Computed values

* Mo5V3 (P4/mmm, tetragonal), under 4 GPa pressure: r²SCAN ΔV/V -1.566 %
* Ag5Al (P4/mmm, tetragonal), under 1.5 GPa pressure: r²SCAN ΔV/V -1.358 %
* RbLiSnCl6 (P312), at 4 GPa: r²SCAN ΔV/V -16.64 %
* F6NiSr (R-3m, rhombohedral), under 8 GPa pressure: HSE06 ΔV/V -9.841 %
* BMg3N3 (P4/mmm, tetragonal), under 8 GPa pressure: r²SCAN ΔV/V -5.476 %
* Sr3Zn3BiAs2H3 (R3), at 10 GPa: HSE06 ΔV/V -14.80 %
* AlAs4B3 (R3m, rhombohedral), under 16 GPa pressure: r²SCAN ΔV/V -10.88 %
* Y2O2Te (I4/mmm), at 5 GPa: PBEsol ΔV/V -5.118 %
* N9Sb (R-3, rhombohedral), under 4 GPa pressure: r²SCAN+D3(BJ) ΔV/V -12.55 %
* Na2InGaSe4 (I-4), at 1.5 GPa: HSE06 ΔV/V -5.573 %
* ordered Mg0.5Zn0.5O (R3m, rhombohedral), under 2.5 GPa pressure: r²SCAN ΔV/V -1.721 %
* CO2 phase I, under 2 GPa pressure: HSE06+D3 (remark: doubtful: two programs disagree under rVV10) ΔV/V -14.40 %
* S2Te4Ti3 (P3m1, trigonal), under 4 GPa pressure: r²SCAN+rVV10 ΔV/V -9.109 %
* Cd4Zn3S6Se (R3m), at 4 GPa: HSE06 ΔV/V -5.552 %
* TaMo3Se7Te (P3m1), at 1.5 GPa: r²SCAN+D3(BJ) ΔV/V -3.081 %
* wurtzite SiGe (P63mc), at 1.5 GPa: r²SCAN ΔV/V -1.695 %